r2SCAN+U predicts that ZnCoO₂ (P3m1) has a formation energy per atom of -1.47 eV per atom.

HSE06 hybrid DFT predicts that AlPS₄ (P4̄2c) has a calculated minimum direct energy gap of 4.11 eV.

r2SCAN meta-GGA gives Fe₄Co₃Ga (P4/mbm) a bulk modulus B of 181 GPa.

r2SCAN meta-GGA gives PtAu₂O₅ (Imma) (remark: the magnetic order is undecided) a maximum on-site magnetic moment of 0.28 Bohr magnetons, a μ0M of 0.06 T, an absolute value of the spin polarization at EF of 35 % and a lowest energy among non-FM spin configurations, referenced to FM of 2 meV per magnetic atom.